Calculated properties

Formula & System & Theory & Remark & Result \\
\hline
amorphous indium-zinc oxide (1:2 In:Zn) & O atom (bonded to 2 In and 1 Zn; 3.19 Å from the defect) at an O vacancy with one H 2.5 Å away (charge -1; as H on metal; the missing O was bonded to 1 In and 3 Zn; the metals nearest to the vacant site are In at 1.6 Å, Zn at 1.8 Å, Zn at 1.8 Å, Zn at 2.1 Å and In at 3.4 Å) & r2SCAN & not checked against measurements; a learned potential made the glass; it may ionize in a larger cell; metals trap two of the electrons, and in HSE06 such forms are almost never as stable as charge +1; without the cell's charged background, about 0.2 eV higher per unit of positive charge; with the core hole its sign may differ & initial-state O 1s binding energy relative to the average for oxygen in the defect-free film -0.07 eV; defect-induced initial-state shift in the O 1s binding energy of the same atom -0.28 eV \\
gas-phase dissociative electron attachment e⁻ + Ti(SiMe3)(OMe)3 → Ti(SiMe3)(OMe)2 + OCH3⁻ & - & r2SCAN-D4//ωB97X-D3(BJ) & not checked against measurements & thermodynamic energy threshold E_thr at 0 K 3.15 eV \\
the reaction Ni(acac)2* → Ni(acac)* + acac* on Ni/Si-terminated NiSi(010) (axes b < a < c) & acac: acetylacetonate & RPBE//rev-vdW-DF2 & this method puts whole depositions too far uphill; may include a sideways shift of the top layer, which this method favours & energy of reaction with all species adsorbed separately -0.46 eV \\
an O vacancy near the interface of amorphous SiO2 on monolayer MoS2 & 3.2 Å into the amorphous SiO2 from interface 2, at a site bonded to 2 Si & HSE06+D3(BJ) & one site in one model & spin-only total magnetic moment of the supercell, charge state 0 0.00 μ_B; minimum Si–Si distance across the vacancy (q = 0) 2.40 Å \\